With r²SCAN, we obtain for the (0 0 1) GaNiY surface (space group Pnma, orthorhombic) (Y termination above NiGa) an average surface stress (f_xx + f_yy)/2 (positive in tension) of 1.8 N/m. Calculations on a Ho-on-Cd substitution (Ho_Cd) in Cd₄S₃Se (space group Pmn2₁, orthorhombic) (2a position with (x, y, z) = (0, 0.16, 0)) with HSE06 (remark: 4f levels left out) yield an E(+/0) - E_VBM of 2.02 eV and an E_CBM - E(+/0) of 0.03 eV.